crystal & space group & method & r²SCAN orientation-averaged coefficient of linear thermal expansion at room temperature [ppm/°C] & average linear thermal expansion coefficient from 300 to 1000 K calculated with r2SCAN [ppm/°C] & r2SCAN Grüneisen parameter γ at room temperature & (∂P/∂T)_V at room temperature (r2SCAN) [MPa/K] & observed \\
\hline
AuCu3-type In3Y & Pm-3m & r2SCAN+rVV10, quasi-harmonic to first order & 17.0 & 17.4 & 1.90 & 3.20 & linear thermal expansion coefficient 18.2 10⁻⁶/K (293 K, X-ray diffraction) \\